DFT-PBE predicts that the (010) surface of Nb2CN (C2/m) (4.7 Å film) has a γ_surf of 2.7 J/m2.
DFT-PBEsol predicts that a (100) slab of FeNiB2 (Pmn21) (slab thickness = 9.2 Å) (remark: doubtful: it includes the strain energy of another functional's geometry) has a γ_surf of 3.4 J/m2.
DFT-r2SCAN gives a (0001) slab of omega-phase Zr (slab thickness = 14.7 Å) (remark: doubtful: it includes the strain energy of another functional's geometry) a γ_surf of 2.2 J/m2. As measured, Zr (α (hcp), P63/mmc) has a mean surface energy of 1.9 J/m².
DFT-PBEsol gives the (0001) surface of In2S3 (R-3c) (6.0 Å film) (remark: doubtful: it includes the strain energy of another functional's geometry) a γ_surf of 0.4 J/m2.
DFT-r2SCAN gives a (010) slab of NbW2Mo2 (Cm) (slab thickness = 4.5 Å) (remark: doubtful: it includes the strain energy of another functional's geometry) a γ_surf of 3.0 J/m2.
DFT-r2SCAN gives a (11-20) slab of InAl2N3 (P3m1) (slab thickness = 8.1 Å) a γ_surf of 1.8 J/m2.
DFT-PBEsol predicts that a (010) slab of AlB2P2As (Imm2) (slab thickness = 5.2 Å) has a γ_surf of 1.2 J/m2.
PET-OMat-S (machine-learned potential) predicts that a (110) slab of ZrPtSi2 (Pmn21) (slab thickness = 10.0 Å) has a γ_surf of 1.1 J/m2.
DFT-r2SCAN gives a (110) slab of fluorite-type PtAl2 (Fm-3m) (slab thickness = 8.3 Å) a γ_surf of 1.5 J/m2.
DFT-PBE predicts that a (100) slab of FeVSi2 (P21) (slab thickness = 4.6 Å) (remark: doubtful: it includes the strain energy of another functional's geometry) has a γ_surf of 1.9 J/m2.
SevenNet-l3i5 (machine-learned potential) predicts that a (110) slab of α-LiFeO2-type LiInO2 (slab thickness = 9.2 Å) has a γ_surf of 1.3 J/m2.
DFT-PBEsol predicts that the (0001) surface of rhombohedral Sb (R-3m) (11.0 Å film) has a γ_surf of 0.3 J/m2.
DFT-PBE predicts that a (010) slab of FeAsS (P21/c) (slab thickness = 8.4 Å) (remark: doubtful: it includes the strain energy of another functional's geometry) has a γ_surf of 1.2 J/m2.
PET-OMat-S (machine-learned potential) predicts that the (110) surface of chalcopyrite AgGaS2 (I-42d) (8.0 Å film) has a γ_surf of 0.3 J/m2.
PET-OMat-S (machine-learned potential) predicts that the (11-20) surface of CrN (P-6m2) (6.6 Å film) has a γ_surf of 2.5 J/m2.
PET-OMat-S (machine-learned potential) gives the (010) surface of GeSi2N4 (P21/m) (5.9 Å film) a γ_surf of 2.3 J/m2.
DFT-PBEsol predicts that a (010) slab of Li2TaNbO6 (Amm2) (slab thickness = 9.8 Å) has a γ_surf of 0.2 J/m2.
optB88-vdW predicts that the (11-20) surface of Ti2AlC MAX phase (P63/mmc) (7.6 Å film) (remark: doubtful: it includes the strain energy of another functional's geometry) has a γ_surf of 2.7 J/m2.
DFT-PBE gives the (100) surface of HfCoNiSi2 (I-4m2) (5.6 Å film) a γ_surf of 2.3 J/m2.
DFT-r2SCAN predicts that a (010) slab of Cd5HgSe3Te3 (Cm) (slab thickness = 13.4 Å) (remark: doubtful: it includes the strain energy of another functional's geometry) has a γ_surf of 0.3 J/m2.
SevenNet-l3i5 (machine-learned potential) gives the (110) surface of RuCoNiGe6 (Imm2) (13.1 Å film) a γ_surf of 0.7 J/m2.
Tersoff (force field) predicts that a (100) slab of CSi3 (Fmm2) (slab thickness = 5.1 Å) has a γ_surf of 1.6 J/m2.
PET-OMAD-S (machine-learned potential) gives a (001) slab of B-Ta2O5 (C2/c) (slab thickness = 8.1 Å) a γ_surf of 1.6 J/m2.
DFT-PBE gives the (100) surface of Nb2W3Mo2 (C2/m) (14.8 Å film) (remark: doubtful: it includes the strain energy of another functional's geometry) a γ_surf of 3.1 J/m2.
DFT-r2SCAN gives a (100) slab of MnP-type IrSi (slab thickness = 5.6 Å) (remark: doubtful: it includes the strain energy of another functional's geometry) a γ_surf of 2.7 J/m2.
DFT-PBE gives a (100) slab of BaAl4 (I4/mmm) (slab thickness = 13.6 Å) (remark: doubtful: it includes the strain energy of another functional's geometry) a γ_surf of 0.8 J/m2.
DFT-PBEsol predicts that a (110) slab of YScAs2 (P4/mmm) (slab thickness = 11.2 Å) has a γ_surf of 0.7 J/m2.
DFT (LDA) predicts that a (11-20) slab of Ga2AlPAs2 (P3m1) (slab thickness = 7.9 Å) (remark: doubtful: it includes the strain energy of another functional's geometry) has a γ_surf of 0.9 J/m2.
DFT-PBEsol predicts that a (0001) slab of Ti3AgS3 (P63/mmc) (slab thickness = 11.2 Å) (remark: doubtful: it includes the strain energy of another functional's geometry) has a γ_surf of 0.9 J/m2.
DFT-PBEsol predicts that a (100) slab of CoPdGeSi (P21) (slab thickness = 9.4 Å) has a γ_surf of 1.0 J/m2.
PBE+D3(BJ) gives a (11-20) slab of Ca2SbBr (P-6m2) (slab thickness = 10.6 Å) (remark: doubtful: it includes the strain energy of another functional's geometry) a γ_surf of 0.2 J/m2.
DFT-PBEsol predicts that a (001) slab of anticotunnite Na2S (slab thickness = 4.2 Å) has a γ_surf of 0.3 J/m2.